Simulation summary

According to r²SCAN, amorphous Ni50Ta50 with one Ni atom replaced by La (site-averaged) (remark: not checked against measurements; a learned potential made the glass; some hops differ from the host atom's; only 1 site gave a value; sites were chosen for an easy hop of the host's atom) has a dopant–vacancy pair binding energy, adjacent Ni vacancy, positive if attractive of 0.44 eV.
According to PBE0-D3(BJ) on r²SCAN+rVV10 geometries, the reaction Si-O + H2S → Si-SH + H-O of one molecule with one Si-O bond in hydrogen-free a-SiOC containing 9 at.% carbon (Si42C10O64 cell) (attack at the Si of one SiO4 unit, 1.63 Å bond taken as typical, leaving O shared by 2 Si with a bridging angle of 134°) (remark: the same calculation in r2SCAN+rVV10 missed its lab check on reaction energies; the glass is a bond-switching model) has a net reaction energy E_rxn (reference: molecule in vacuum and empty glass matrix, negative values favorable) of 1.40 eV.
According to r²SCAN, an O atom (neighbours Zn at 1.90 Å (which has 4 O), Zn at 1.94 Å (4 O), Zn at 2.06 Å (4 O), In at 2.28 Å (4 O); 3.19 Å from the defect) at an O vacancy with one H 4.7 Å away (charge 0; as H on metal; the missing O was bonded to 1 In and 2 Zn; the metals nearest to the vacant site are In at 1.6 Å, Zn at 2.2 Å, Zn at 2.4 Å, Zn at 3.1 Å and Ga at 3.4 Å) in amorphous oxide with a metal composition of In:Ga:Zn = 1:1:2 (remark: not checked against measurements; a learned potential made the glass; it may ionize in a larger cell; this form is never the stable one in HSE06) has an isotropic component of the ¹⁷O hyperfine tensor of -61.5 MHz, a ¹⁷O hyperfine principal value (smallest in magnitude) of -46.3 MHz, a ¹⁷O HFC tensor principal value of intermediate magnitude of -46.4 MHz and a largest-magnitude ¹⁷O A-tensor principal component of -91.9 MHz.
At the DD-r²SCAN level, the F_O defect in cubic Y2O3 (space group Ia-3, no. 206) (M_tot = 0 μ_B at q = +1, M_tot = 1 μ_B at q = 0) (remark: from an extrapolated curve; such barriers missed their lab check, and real ones can be far lower) shows a classical e⁻ capture barrier (CCD curve crossing, q_initial = +1) of 0.02 eV and an E_b (Marcus), electron capture, q = +1 of 0.02 eV.
At the r²SCAN+rVV10 level, a gain peak (mostly the umbrella of CH3 bonded to Ga) in the infrared difference spectrum (after less before, reacting groups only, field normal to the surface, 20 cm-1 line width) of the step Ga(CH3)3(g) → Ga(CH3)2* + CH3* (at two bonded surface atoms (bare Si and bare Si)) on (110)-oriented silicon with hydrogen surface termination outside the reaction site (1.3 nm² supercell) (remark: not checked against measurements; the product may have lower forms) shows a gain in integrated IR intensity per cell, taken as that of one line of matching height of 2.1 km/mol.
According to harmonic transition-state theory on r²SCAN+rVV10//rev-vdW-DF2, the reaction SiCl4* → SiCl3* + Cl* on Si-terminated TaSi2(10-12) precovered with 6.5 Br per nm² (1.53 nm² cell) (remark: the same calculation in rev-vdW-DF2 missed its lab check on clean surfaces' barriers; the barrier may be too high, as the path starts above the reactants' lowest state; the layer rearranges into a higher form than its reference, and a lower one may exist; DFT didn't follow the whole path; may be too fast, as any rise to the separated fragments isn't counted) has a lg(k_fwd/s⁻¹) at 200 °C of -15.0, a lg(k_fwd/s⁻¹) at 300 °C of -10.3, a lg(k_fwd/s⁻¹) at 400 °C of -7.0 and a log10 γ (reaction probability per gas-phase collision with the surface, no blocking by the layer, 300 °C) of -23.0.
According to r²SCAN+rVV10//rev-vdW-DF2, Si3H8* → SiH3SiHSiH3* + H* on Cl-precovered, Si-terminated NbSi2(10-12) (9.1 Cl/nm²) (1.53 nm² surface supercell) (remark: the same calculation in rev-vdW-DF2 missed its lab check on clean surfaces' barriers; the layer has a lower arrangement that the search missed; the barrier may be too high, as the path starts above the reactants' lowest state; the surface itself rearranges; the layer rearranges into a higher form than its reference, and a lower one may exist; the search may have missed a lower arrangement of the layer; may include a further rebuilding of the surface) has a transition-state level on the energy profile, with the gas-phase reactant as zero of 1.67 eV.
According to ωB97M-V/SMD//B3LYP-D4, the aqueous cleavage of the Ge-Ge bond of GeH3-GeH3 (a cluster model of germanium) by NH2O⁻ (3 further explicit waters, etchant at 1 mol/L, direct path with no adduct) (remark: this method missed its lab check) has a G_rel of the reactant complex (RC) at 25 °C, with the infinitely separated reactants set to zero of 26.7 kJ/mol, a free energy at 25 °C of the bond-cleaved intermediate with a new group on the centre, relative to the isolated reactants of 71.7 kJ/mol, a ΔG(TS2, Ge–O formation + H transfer) vs. separated reactants at 25 °C of 114.1 kJ/mol and a product-complex free energy at 25 °C, referenced to the free reactants of 31.1 kJ/mol.
At the transition-state theory with Eckart tunneling on CCSD(T)//ωB97X-D3(BJ) level, gas-phase protolytic ligand exchange between Ga(CH3)3 and CH3CH(CH3)OH forming Ga(CH3CH(CH3)O)(CH3)2 and CH4 (remark: the same calculation in ωB97M-V missed its lab check on rates; its basis overbinds saddles with such heavy atoms, so the barrier is probably too low) shows a log₁₀ of the rate coefficient in cm³ molecule⁻¹ s⁻¹ at 100 °C in the high-pressure limit of -19.1, a log₁₀ of the rate coefficient in cm³ molecule⁻¹ s⁻¹ at 200 °C in the high-pressure limit of -18.4, a log₁₀ of the rate coefficient in cm³ molecule⁻¹ s⁻¹ at 300 °C in the high-pressure limit of -17.8 and a log₁₀ of the rate coefficient in cm³ molecule⁻¹ s⁻¹ at 400 °C in the high-pressure limit of -17.4.
At the rev-vdW-DF2 level, the band of the antisymmetric C-H stretch of CH3 bonded to In and Mo (one mode per cell) at the reacting site after the step InMe3 → InMe2* + Me* on clean Mo(110) (1.1 nm² supercell) (remark: not checked against measurements; the product may have lower forms) shows an I_IR per cell (E ⊥ surface) of 0.2 km/mol.
At the LAK on r²SCAN geometries level, an O atom (bonded to 2 Ga and 1 Zn; 3.91 Å from the defect) at interstitial H (charge -1; as H on metal; nearest metals Ga at 1.6 Å, Ga at 2.3 Å, Ga at 2.5 Å, Ga at 2.7 Å and Ga at 3.0 Å) in amorphous In-Ga-Zn oxide (In:Ga:Zn = 2:3:1) (remark: such values missed their lab check; a learned potential made the glass; usually not the lowest form at this charge) shows a ¹⁷O C_Q of 5.20 MHz.
According to HSE06 on r²SCAN geometries, a single Hf atom inserted into an amorphous SiN:H network with 20 at.% H (q = +2, E_F = E_g/2 above the VBM, average of the lowest-energy sites of all cells) (remark: not checked against measurements; the glass is a bond-switching model) has an insertion energy relative to an isolated Hf atom of -5.59 eV.
According to CCSD(T)//ωB97X-D3(BJ), gaseous Ta(NMe2)2 (name: bis(dimethylamido)tantalum) (remark: not checked against measurements) has a vertical ionization potential of 5.91 eV, an EA_adiab of 0.13 eV and a vertical detachment energy (VDE) of the anion of 0.35 eV.
At the r²SCAN with a full core hole level, an O atom (neighbours Ga at 1.78 Å (which has 4 O), Ga at 1.79 Å (5 O); 2.93 Å from the defect) at an O vacancy (charge 0; the missing O was bonded to 3 Ga; nearest metals Ga at 1.4 Å, Ga at 1.5 Å, Ga at 2.1 Å, Ga at 3.2 Å and Ga at 3.3 Å) in amorphous Ga-Zn mixed oxide with a molar Ga-to-Zn ratio of 5:1 (broadening of 1 eV, energy axis shifted so the ZnO peak matches experiment) (remark: not checked against measurements; a learned potential made the glass) shows an O K-edge absorption cross section at the 1st of 3 peaks of 0.93 Mb, a peak absorption cross section at the oxygen K edge (2nd peak out of 3) of 0.79 Mb and an O K-edge XANES peak cross-section (peak 3 of 3) of 0.43 Mb.
At the r²SCAN+rVV10 level, single Mn atom on freestanding 1T-SnS2 monolayer with two S vacancies at nearest sites on opposite faces (remark: this method missed its lab check; a lower state that displaces an atom of the sheet isn't counted) shows an energy change on moving one Mn atom from the bulk to its most stable site of -0.40 eV and a ΔE at the most stable site, relative to an adatom on the defect-free sheet of -0.58 eV.
According to GGA-PBEsol, the step edge parallel to [0001] between (10-10) terraces of Co (space group P6_3/mmc, no. 194) (average over 8-fold coordinated Co atoms (cutoff 2.92 Å) on the unreconstructed (6-1-50) vicinal surface, monolayer-high steps, 13.5 Å wide terraces with closely spaced top two planes, edge termination second lowest in PBEsol energy, with 5-fold coordinated Co as its least coordinated atom) has an outward relaxation perpendicular to the vicinal surface relative to the bulk-terminated position of -0.08 Å, an average bond length change relative to bulk of -1.2 %, an occupied d-band center relative to the Fermi level of -2.06 eV and a magnetic moment on the atom of 1.77 Bohr magnetons.